Computed values

crystal  symmetry  theory  theoretical min. direct gap [eV]  observed
cadmium indium selenide (CdIn2Se4)  I-42m  HSE06  1.66  CdIn2Se4 (β): smallest direct gap 1.49 eV (300 K, absorption)
silver strontium tin selenide (Ag2SrSnSe4)  I222  HSE06  1.02  -